Simulation summary

crystal; space group; system; method; remark; ΔHf [eV per atom]
TiTaZr₂Si₄; Pm; 2:2 superlattice; DFT-PBE; doubtful: it includes the strain energy of another functional's geometry; -0.8
Ni₂SSe; P6̄m2; -; DFT (r2SCAN); -; -0.3